DFT results

monoclinic CdFeF6 (cadmium iron fluoride) (space group No. 5), element: Li | the filling of voids (a learned potential's choice of filling) | incorporated Li content x (atoms/f.u.) 1